Simulation summary

LuIn3 in Pm-3m, No. 221 / DFT (PBEsol) / DOS within ~0.2 eV of EF: 0.431 states/eV per atom / G_VRH: 28.71 GPa / Young's modulus (Voigt–Reuss–Hill average): 74.86 GPa / C11: 98.86 GPa / C12: 45.78 GPa / C44: 30.27 GPa
W3Mo2 in R-3m, No. 166 / DFT (PBEsol) / DOS within ~0.2 eV of EF: 0.492 states/eV per atom / polarization-averaged intraband plasma energy: 7.929 eV / in-plane Drude plasma frequency: 7.933 eV / c-axis Drude plasma frequency: 7.922 eV / direction-averaged ρλ: 7.279 10⁻¹⁶ Ω m² / product of resistivity and electron mean free path in the ab plane: 7.242 10⁻¹⁶ Ω m²
SrCu2Si2 in I4/mmm, No. 139 / WC / DOS within ~0.2 eV of EF: 0.320 states/eV per atom
hcp Zn in P63/mmc, No. 194 / PW91 / DOS within ~0.2 eV of EF: 0.193 states/eV per atom / average vF: 14.63 10⁵ m/s / polarization-averaged intraband plasma energy: 9.231 eV / in-plane Drude plasma frequency: 8.665 eV / c-axis Drude plasma frequency: 10.27 eV / direction-averaged ρλ: 9.246 10⁻¹⁶ Ω m² [experiment: plasma energy = 10.01 eV, plasma energy = 10 eV]
YSi2 in P6/mmm, No. 191, lattice fixed to that of YGa2 / DFT (PBE) / DOS within ~0.2 eV of EF: 0.622 states/eV per atom / average vF: 6.735 10⁵ m/s
Heusler VFe2Al / DFT (PBEsol) (remark: doubtful: the average over energy may be far from the value at the Fermi level itself, and can even change the other way) / DOS within ~0.2 eV of EF: 0.105 states/eV per atom
RuIr in P-3m1, No. 164 / r2SCAN meta-GGA / DOS within ~0.2 eV of EF: 0.836 states/eV per atom / average vF: 5.504 10⁵ m/s / polarization-averaged intraband plasma energy: 8.097 eV / in-plane Drude plasma frequency: 8.529 eV / c-axis Drude plasma frequency: 7.154 eV / direction-averaged ρλ: 5.171 10⁻¹⁶ Ω m²
beta-Sn, biaxially strained by +4.5% in the (001) plane / DFT (PBE) / DOS within ~0.2 eV of EF: 0.562 states/eV per atom / average vF: 11.95 10⁵ m/s / strain energy: 29.46 meV atom⁻¹ / mean in-plane stress (negative in compression): 3.323 GPa / polarization-averaged intraband plasma energy: 8.883 eV / in-plane Drude plasma frequency: 9.185 eV